DFT results

Crystal; Space group; Method; Sizes of spin moments (with spin-orbit coupling, Np) [μB]
Li3La2NpSe6; C2/m, No. 12; r²SCAN+rVV10; 3.57